According to r2SCAN, orthorhombic KCuHfS3 in Cmcm has an energy to give off solid S of 1.73 eV per S atom and a mass that the first step gives off as S of 4.2 %.